Simulation summary

Within HSE12s, Co4NiPt4Cu in Cm (at 6 GPa) is found to have a theoretical band gap of 0.00 eV.
RuCu3Ga5 in I-4m2 (at 5 GPa) was studied in r2SCAN, where its change in volume equals -3.954 %.
Sr3ScPt4 in P4/mmm was studied in vdW-DF-cx+U, where its theoretical band gap equals 0.00 eV.
Within r²SCAN+SOC, Ag8CuSn3 in P3m1 is found to have a volume of 19.4 Å³ per atom.
In3Al2As2Sb3 in Cm was studied in HSE06, where its shortest distance from As to its first shell of neighbours equals 2.481 Å and its longest distance from As to its first shell of neighbours equals 2.677 Å.
Mg3WN4 in C2/m (+1% biaxial strain in the (001) plane) was studied in HSE06, where its theoretical band gap equals 3.13 eV.
Within HSE06, Ti2FeIr2PdAl2 in P-4m2 is found to have a net magnetic moment of 0.08 μB per atom.
Within PBEsol, TiMo2TaSi4 in Pmm2 (-2.4% biaxial strain in the (100) plane) (remark: doubtful) is found to have a density of states within about 0.2 eV of the Fermi level of 0.445 states/eV per atom and an energy relative to the unstrained cell of 15.50 meV/atom.
Y3ScO6 in R-3 (+0.75% biaxial strain in the (10-10) plane) was studied in PET-OMAD-S (machine-learned potential), where its volume equals 14.0 Å³ per atom.
Within PBEsol, Pd6Te in R-3m is found to have a lowest optical phonon at the zone centre (negative if imaginary) of 77.26 cm⁻¹, a reflectance at 589 nm of 61.04 %, a refractive index at 589 nm of 2.416, an extinction coefficient at 589 nm of 3.624, a refractive index at 193 nm of 1.531 and an extinction coefficient at 193 nm of 1.742.
ScHfAu4 in C2/m was studied in PBEsol, where its formation energy equals -0.77 eV per atom.
Within r2SCAN, NbCr3Al2C2 in P3m1 (-3% biaxial strain in the (0001) plane) is found to have a volume of 11.4 Å³ per atom.